r²SCAN + transition-state theory with r²SCAN vibrations run on Al3Hf (I4/mmm, no. 139), D0_22-ordered, no deviation from stoichiometry (remark: this method missed its lab check on diffusion in compounds; a lower path may exist) finished: Arrhenius activation energy of the basal-plane mass-transport diffusion coefficient of Al (not the tracer coefficient) at 300 °C = 2.15 eV, lg(D_⊥c/(cm²/s)) of Al, net-transport non-tracer diffusivity, T = 100 °C = -31.0, lg(D_⊥c/(cm²/s)) of Al, net-transport non-tracer diffusivity, T = 300 °C = -20.9, lg(D_⊥c/(cm²/s)) of Al, net-transport non-tracer diffusivity, T = 400 °C = -18.1, pre-exponential factor of the net-transport (non-tracer) diffusion coefficient of Al in the basal plane = 0.01 cm²/s, basal-plane activation volume ΔV* of the net-transport diffusion coefficient of Al (not the tracer coefficient) = 0.32 atomic volumes